When a surface O atom (bonded to Si, and to Al of the adsorbate; 0.3 Å below the adsorbate-free surface's top heavy atom) beside the adsorbed product of the step O-AlMe2* + H2O → O-AlMe(OH)* + CH4 (earlier: AlMe3 monomer binds at O-H and loses Me as CH4) on (101) face of alpha-cristobalite SiO₂ carrying 4.9 hydroxyls per square nanometre as single silanols (adsorbate coverage of 0.61 per nm²) is calculated with r2SCAN ΔSCF on r2SCAN+rVV10 geometries (remark: its lab check passed, but had no case like this; the product may have lower forms), the O 1s binding energy (referenced to the vacuum level of the adsorbate-free surface, calibrated to one measured line) is 536.80 eV, the O 1s core-level shift with respect to the substrate line is -1.18 eV, the initial-state contribution to the O 1s core-level shift relative to the substrate peak is -1.14 eV and the final-state contribution to the O 1s core-level shift relative to the substrate peak is -0.04 eV.

When a surface O atom (bonded to 3 Al, and to Si of the adsorbate; 0.1 Å below the adsorbate-free surface's top heavy atom; one of 3 alike) beside reacted SiF2 (split into Si (on O) and 2 × F (on Al)) on bare α-Al2O3(0001) (coverage 0.73 per nm²) is calculated with HSE06 ΔSCF on r2SCAN+rVV10 geometries (remark: its lab check passed, but had no case like this; other products may be lower), the O 1s binding energy (referenced to the vacuum level of the adsorbate-free surface, calibrated to one measured line) is 536.28 eV and the O 1s core-level shift with respect to the substrate line is 1.05 eV.

We ran r2SCAN ΔSCF on r2SCAN+rVV10 geometries on a surface O atom (bonded to 2 H and Hf; donating an H bond to O; 1.2 Å below the adsorbate-free surface's top heavy atom) beside reacted Si(nPr)Cl3 (split into C3H7Cl2Si (on O) and Cl (on Hf)) on am-HfO₂ with a surface OH concentration of 6.7 per nm² (adsorbate coverage of 0.84 per nm²) (remark: its lab check passed, but had no case like this; one small patch, and a learned potential made the glass; other products may be lower) and found that its O 1s binding energy (referenced to the vacuum level of the adsorbate-free surface, calibrated to one measured line) is 538.16 eV, its O 1s core-level shift with respect to the substrate line is 3.81 eV, its initial-state contribution to the O 1s core-level shift relative to the substrate peak is 2.14 eV and its final-state contribution to the O 1s core-level shift relative to the substrate peak is 1.67 eV.